DFT results

When Ge₂TeSe (R3m) is calculated with HSE06 with spin-orbit coupling, the theoretical band gap is 0.36 eV.

We ran r2SCAN+rVV10 on Ba₂ZnN₂ (I4/mmm) and found that its theoretical band gap is 0.66 eV.